DFT results

* C-segregated Ru(0001)/TiN(001) coincidence interface, most stable site, one solute atom per 1.01 nm², matched at 16:11 surface cells, rotated by 4.3°, TiN strained by 3.1% and -0.2%: DFT (r2SCAN) (remark: an idealized interface, with no sites tried inside the TiN) shortest C-Ru distance from the solute 1.98 Å, Bader charge of the C solute -0.90 e, Voronoi volume of the C solute 8.4 Å³
* C-doped Σ13 (31-40)[0001] symmetric tilt grain boundary in hcp Ru, most stable site, one solute atom per 0.83 nm²: DFT (r2SCAN) shortest C-Ru distance from the solute 1.99 Å, Bader charge of the C solute -0.79 e, Voronoi volume of the C solute 9.7 Å³
* interstitial C at the Σ7 (321)[-111] symmetric tilt grain boundary in CsCl-type RuAl, most stable site, one solute atom per 1.00 nm²: DFT (r2SCAN) shortest C-Ru distance from the solute 1.97 Å, shortest C-Al distance from the solute 2.05 Å, Bader charge of the C solute -1.45 e, Voronoi volume of the C solute 8.1 Å³